Calculated properties

formula	symmetry	system	method	calculated VBM–CBM gap [eV]
Co2HfSi2	I4/mmm	+2.4% uniaxial strain along [001], other dimensions held	DFT-r2SCAN	0.0